{"formula": "CrMgO3", "sg": "P-1, triclinic", "case": "double counting: following, kelvin: 600", "xc": "PBEsol+DMFT at 600 K, paramagnetic", "DMFT band gap in the paramagnetic phase [eV]": 0.0, "mass enhancement m*/m from DFT+DMFT": 4.7, "linear specific-heat coefficient γ (DMFT, per f.u.) [mJ/(mol K²)]": 41.7, "largest screened local moment along one axis from paramagnetic DMFT [Bohr magnetons]": 2.0, "max. local √⟨m_z²⟩ (DMFT) [Bohr magnetons]": 2.32}